InGaNAs, (112̄0) slab, approximately 7 Å thick, indexed in the unit cell of the ordered structure | LDA | theoretical VBM–CBM gap 0.19 eV
monoclinic HfTiS₄ (Pc) | PBEsol | theoretical VBM–CBM gap 0.50 eV
BiSbTe₃, atomically thin sheet | HSE06 | theoretical VBM–CBM gap 1.17 eV
orthorhombic Li₂SiO₃ (Cmc2₁) | PW91 | theoretical VBM–CBM gap 5.04 eV
tetragonal Zr₂SnGeO₈ (I4̄2m) | PBE | theoretical VBM–CBM gap 2.27 eV
Bi2O2Se (I4/mmm), (101) surface, 7.4 Å film | HSE06@PBE | theoretical VBM–CBM gap 2.55 eV
CaSi, (001) slab, ~8 Å thick | PBEsol | theoretical VBM–CBM gap 0.00 eV
MgO, (1 1 0) surface, film thickness 18.0 Å | PBEsol+D3(BJ) | theoretical VBM–CBM gap 2.12 eV; vs lab value: bulk MgO (rock-salt, Fm-3m): band gap 7.8 eV (approximate)
hexagonal Al₂TeSe (P6̄m2) | PBE+D3(BJ) | theoretical VBM–CBM gap 0.84 eV
trigonal MgZnSe₂ (P3m1), (112̄0) surface, film thickness 10.4 Å | PBE | theoretical VBM–CBM gap 2.22 eV
2H-WTe2 (P63/mmc) | revPBE | theoretical VBM–CBM gap 0.78 eV; vs lab value: WTe2 (1T', 6-layer polytype): band gap 0.06 eV (quantum spin Hall monolayer on bilayer graphene/6H-SiC, scanning tunneling spectroscopy)
tetragonal HfO₂ (P4₂/nmc), (1 0 0) surface, film thickness 14.4 Å | HSE06@PBE | theoretical VBM–CBM gap 5.52 eV; vs lab value: bulk HfO2 (monoclinic, P21/c): band gap 6.0 eV (approximate)